DFT results

1. orthorhombic Fe$_{3}$B(010) surface (Pnma, no. 62), film thickness 6.5 Å: PBEsol+SOC net magnetic moment μ 1.58 μ_B/atom
2. tetragonal VW$_{4}$Si$_{3}$ (I4/mcm, no. 140): r²SCAN+SOC average DOS within approximately ±0.4 eV of the Fermi level 0.508 states/eV per atom
3. rhombohedral Sc$_{2}$SbS (R3m, no. 160): HSE06 hybrid DFT average DOS within approximately ±0.2 eV of the Fermi level 0.458 states/eV per atom, mean Fermi speed 4.234 10⁵ m/s
4. hexagonal MgPdGa (P$\bar{6}$2m, no. 189): r²SCAN+rVV10 average DOS within approximately ±0.4 eV of the Fermi level 0.345 states/eV per atom